| Crystal | Symmetry | Theory | Result |
|---|---|---|---|
| Cu1 O2 Ra1 | Cmcm | DFT-r2SCAN | average copper spin moment with its induced spin polarisation included 0.57 μ_B |
| Ag1 In3 La2 Pd2 Y1 | Amm2 | DFT-r2SCAN | elastic shear modulus 26.6 GPa; modulus of elasticity 71.8 GPa; Poisson's ratio σ 0.35; crystal density 7.96 g/cm³; K 78.9 GPa; universal anisotropy 2.0 |
| Ba4Pt3Zn | Pmm2 | DFT-r2SCAN | ρλ along the worst axis 45.0 ×10⁻¹⁶ Ω m² |
| Ga1 Ir1 V1 | P-62m | DFT-r2SCAN | ħω_p 1.84 eV; v$_{F}$,rms 2.47 ×10⁵ m/s; ρ·λ 42.3 ×10⁻¹⁶ Ω m²; lowest plasma frequency ω$_{p}$ 1.48 eV; max. plasma freq. 1.99 eV; ρ × λ (best axis) 39.4 ×10⁻¹⁶ Ω m² |
| Na2 O4 Pu1 Y1 | P2/m | DFT-r2SCAN | m$_{e}$* 11.00 mₑ |
| Co1 La2 Mg1 Sr1 | P4/mmm | DFT-r2SCAN | interband part of Im ε(ω) at a photon energy of 3 eV 8.6; interband part of Im ε(ω) at a photon energy of 5 eV 3.4 |
| Au1 Ga2 Ti1 | P4/mmm | DFT-r2SCAN | Re(ε) at 633 nm 4.4; absorptive part ε$_{2}$ of the complex permittivity for 633 nm light 19 |
| Al1 Bi1 S1 | C2/m | r2SCAN+rVV10 | C$_{abs}$/V of a small sphere in water (400–700 nm) 23 μm²/μm³; C$_{abs}$/V of a small sphere in water (700–1350 nm) 1.4 μm²/μm³ |
| Fe2 Mn3 O24 P6 V1 | P1 | DFT-HSE06 | computed direct gap E$_{g}$^dir 2.27 eV |
| Cr1 Ni1 Te3 | R-3 | DFT-r2SCAN | unsigned quadrupole coupling constant (QCC) of Cr 2.48 MHz; highest Cr NQR frequency 1.24 MHz; electric field gradient V$_{zz}$ at Te -21.1 ×10²¹ V/m²; (V$_{xx}$ − V$_{yy}$)/V$_{zz}$ at the Te site 0.18 |
| Hf1 Rh8 | I4/mmm | DFT-r2SCAN | average Hf Bader charge 1.79 e; average Rh Bader charge -0.22 e |
| Cl5 Mn1 Sn1 Tl1 | C2/c | r2SCAN+U+rVV10 | m$_{h}$* (5° from c) 0.84 mₑ; m*$_{h}$,b 5.1 mₑ; hole effective mass at 5 degrees from the direction perpendicular to the bc plane 14 mₑ |
| Pd2 Zr3 | P4/mbm | DFT-r2SCAN | ħω_p 2.54 eV; v$_{F}$,rms 2.29 ×10⁵ m/s; ρ·λ 19.5 ×10⁻¹⁶ Ω m²; lowest plasma frequency ω$_{p}$ 2.28 eV; max. plasma freq. 2.99 eV; ρ × λ (best axis) 14.0 ×10⁻¹⁶ Ω m² |
| La8Mg2Zn | C2/m | DFT-r2SCAN | ħω_p 2.42 eV; v$_{F}$,rms 2.76 ×10⁵ m/s; ρ·λ 24.7 ×10⁻¹⁶ Ω m²; lowest plasma frequency ω$_{p}$ 2.14 eV; max. plasma freq. 2.56 eV; ρ × λ (best axis) 21.8 ×10⁻¹⁶ Ω m² |
| Cu2 Ga2 La2 Y1 | R-3m | DFT-r2SCAN | unsigned quadrupole coupling constant (QCC) of Ga 25.2 MHz; highest Ga NQR frequency 12.6 MHz |
| Zn6P5 | R-3c | DFT-r2SCAN | electronic DOS at the Fermi energy 0.40 per eV per atom |